{"formula": "Ti6Sn5", "sg": "Immm", "xc": "r²SCAN", "largest magnetic moment from the spin density integrated over an atomic sphere [μB]": 0.45, "min E(other magnetic orders) − min E(altermagnetic orders) [meV per magnetic atom]": -6.1}
{"formula": "Ga4Co5Ta", "sg": "P4/mmm", "xc": "r²SCAN", "largest magnetic moment from the spin density integrated over an atomic sphere [μB]": 1.32}
{"formula": "ReK2F6", "sg": "P-3m1", "xc": "r²SCAN", "largest magnetic moment from the spin density integrated over an atomic sphere [μB]": 1.47}
{"formula": "NiFe2MgC", "sg": "P4/mmm", "xc": "r²SCAN", "largest magnetic moment from the spin density integrated over an atomic sphere [μB]": 2.28, "min E(other magnetic orders) − min E(altermagnetic orders) [meV per magnetic atom]": -153}